When CoTa (Pnma) is calculated with r2SCAN, the reflectance at 450 nm is 54 %, the reflectance at 550 nm is 57 %, the reflectance at 633 nm is 56 % and the reflectance at 650 nm is 56 %.